* AuKTe in Pmma: r2SCAN+rVV10 magnetic moment 0.00 Bohr magnetons per atom
* Rb2PdAs2 in Cmcm: r2SCAN+rVV10 volume 29.9 Å^3/atom